Calculated properties

[r²SCAN+rVV10] a-SiO2 (4.1 OH/nm²), band of the bend of OH bonded to Si (mixed with the Si-O stretch of OH bonded to Si; motion of the slab's own bonds; the lower in wavenumber of 2 such; 2 modes per cell) at the reacting site after the step O-H* + O-Ru(C5H5)* → (O)2Ru* + CpH (earlier: RuCp2 binds at O-H and loses Cp as CpH), 1.5 nm² cell (remark: not checked against measurements; one small patch, and a learned potential made the glass; the product may have lower forms): IIR per cell (E ⊥ surface) = 120 km/mol
[rev-vdW-DF2] a-InGaZnO4 (6.9 OH/nm²), band of the antisymmetric C-H stretch of CH3 bonded to C (4 modes per cell) at the reacting site after the step O-AlMe(OiPr)* + H2O → O-Al(OH)(OiPr)* + CH4 (earlier: AlMe2(OiPr) monomer binds at O-H and loses Me as CH4), 1.2 nm² cell (remark: not checked against measurements; one small patch, and a learned potential made the glass; the product may have lower forms): IIR per cell (E ⊥ surface) = 12 km/mol
[r²SCAN+rVV10] Si(111), with one H on each top Si atom, band of the C-C stretch of CH3 bonded to C (mixed with the N-C stretch of CH2 bonded to C and N; the lower in wavenumber of 2 such; 3 modes per cell) at the reacting site after the step Si-H* + Hf(NEtMe)4 → Si-Hf(NEtMe)3* + HNEtMe, 1.2 nm² cell (remark: not checked against measurements; the product may have lower forms): IIR per cell (E ⊥ surface) = 4.0 km/mol
[PBEsol] (0001)-oriented β-Si3N4 with 6.0 NH2 and 6.0 NH surface species per nm², band of the Hf-N stretch of NH2 bonded to Hf (mixed with the rock of CH3 bonded to N; 2 modes per cell) at the reacting site before the step N-Hf(NH2)(NMe2)2* + NH3 → N-Hf(NH2)2(NMe2)* + HNMe2 (earlier: Hf(NMe2)4 binds at N-H and loses NMe2 as HNMe2, then NH3 replaces the grafted group's NMe2 with NH2, releasing HNMe2), 1.5 nm² cell (remark: not checked against measurements; less sure, as it couples to atoms that were held; rough, from few k-points): IIR per cell (in-plane, x + y) = 99 km/mol
[r²SCAN+rVV10] clean Ru(0001) surface, band of the C-C stretch of CH bonded to two C and Ru (the 3rd highest in wavenumber of 5 such; one mode per cell) at the reacting site after the step RuCp2 → Ru(C5H5)* + C5H5*, 1.0 nm² cell (remark: not checked against measurements; the product may have lower forms): IIR per cell (E ⊥ surface) = 3.5 km/mol
[PBEsol] hydroxylated m-HfO2(-111) with 2.3 terminal and 2.3 bridging OH groups per nm², band of the bend of OH bonded to Hf (one mode per cell) at the reacting site before the step O-H* + SiH3(NSi2H6) → O-SiH3* + disilazane, 1.3 nm² cell (remark: not checked against measurements): IIR per cell (E ⊥ surface) = 16 km/mol
[PBEsol] surface-hydroxylated α-Al2O3(0001) with bridge-bonded OH at an areal density of 15.3 nm⁻², band of the skeletal bend at CH bonded to two C (mixed with the skeletal bend at C bonded to two C and Si; the 4th highest in wavenumber of 4 such; one mode per cell) at the reacting site after the step O-H* + SiPh(OMe)3 → O-SiPh(OMe)2* + MeOH, 1.4 nm² cell (remark: not checked against measurements; the product may have lower forms; rough, from few k-points): IIR per cell (in-plane, x + y) = 0.2 km/mol